{"compound": "NbNi2Zn", "space_group": "P4/mmm", "method": "PET-OMat-S (machine-learned potential)", "remark": "without LO-TO splitting", "top optical phonon [cm⁻¹]": 244}
{"compound": "InGaAl2O6", "space_group": "Cm", "system": "-3% (010) biaxial strain", "method": "PBEsol", "remark": "without LO-TO splitting", "top optical phonon [cm⁻¹]": 820}
{"compound": "GaAl3P2As2", "space_group": "Pm", "system": "+2% equibiaxial strain in (001), other strain components zero", "method": "PBE", "remark": "without LO-TO splitting", "top optical phonon [cm⁻¹]": 404}
{"compound": "Ti3Ta3C4Si2", "space_group": "P3m1", "method": "PET-OMat-S (machine-learned potential)", "remark": "without LO-TO splitting", "top optical phonon [cm⁻¹]": 654}
{"compound": "NaAuO", "space_group": "P4/mmm", "method": "WC", "remark": "without LO-TO splitting", "top optical phonon [cm⁻¹]": 600}
{"compound": "SnO", "system": "atomically thin sheet, -0.5% in-plane biaxial strain", "method": "PET-OMAD-S (machine-learned potential)", "remark": "doubtful: it relaxed to a cell whose proportions differ from the given one's by over 8%; without LO-TO splitting", "top optical phonon [cm⁻¹]": 564}
{"compound": "AuCu3-type YSn3", "space_group": "Pm-3m", "system": "-3.6% uniaxial strain along [111]", "method": "r2SCAN", "remark": "without LO-TO splitting", "top optical phonon [cm⁻¹]": 163}
{"compound": "SnSiO4", "space_group": "Cmmm", "system": "+2.25% shear deformation between [100] and [010]", "method": "PET-OMat-S (machine-learned potential)", "remark": "without LO-TO splitting", "top optical phonon [cm⁻¹]": 793}
{"compound": "Na2BaMgP2O8", "space_group": "P-3", "system": "-1.5% (0001) biaxial strain", "method": "PBE", "remark": "without LO-TO splitting", "top optical phonon [cm⁻¹]": 1075}
{"compound": "CrMoN2", "space_group": "P-3m1", "method": "BLYP", "remark": "without LO-TO splitting", "top optical phonon [cm⁻¹]": 577}
{"compound": "RuAl2", "space_group": "I4/mmm", "system": "-0.5% biaxial strain in the (001) plane", "method": "optB88-vdW", "remark": "without LO-TO splitting", "top optical phonon [cm⁻¹]": 442}
{"compound": "HfTaNb4N6", "space_group": "P3m1", "method": "MACE-MPA-0 (machine-learned potential)", "remark": "without LO-TO splitting", "top optical phonon [cm⁻¹]": 547}
{"compound": "NbAl", "space_group": "P-6m2", "method": "PET-OMat-S (machine-learned potential)", "remark": "without LO-TO splitting", "top optical phonon [cm⁻¹]": 367}
{"compound": "trigonal Mg3Sb2", "system": "-3% equibiaxial strain in (10-10), other strain components zero", "method": "SevenNet-0+D3(BJ) (machine-learned potential)", "remark": "without LO-TO splitting", "top optical phonon [cm⁻¹]": 242}
{"compound": "hexagonal Rb3As", "system": "-1% (0001) biaxial strain", "method": "MACE-MPA-0 (machine-learned potential)", "remark": "without LO-TO splitting", "top optical phonon [cm⁻¹]": 104}
{"compound": "B2 NiAl", "space_group": "Pm-3m", "method": "PBEsol", "remark": "without LO-TO splitting", "top optical phonon [cm⁻¹]": 303}